DFT-HSE06 run on CrSeTe in P3m1 finished: magnetic moment per atom = 0.87 Bohr magnetons per atom
SCAN+rVV10 run on rhombohedral bismuth ferrite, -3% equibiaxial strain in (0001), other strain components zero finished: magnetic moment per atom = 0.00 Bohr magnetons per atom; vs experiment: BiFeO3 (perovskite): saturation moment per atom 0.01 μB (in a saturating field, 5 K, weak ferromagnetism of canted antiferromagnet, epitaxial film, SQUID magnetometry)
DFT-PBEsol run on hexagonal cesium vanadium trichloride (remark: not the ground state) finished: magnetic moment per atom = 0.48 Bohr magnetons per atom
mBEEF run on Na2InRhCl6 in R3 finished: magnetic moment per atom = 0.20 Bohr magnetons per atom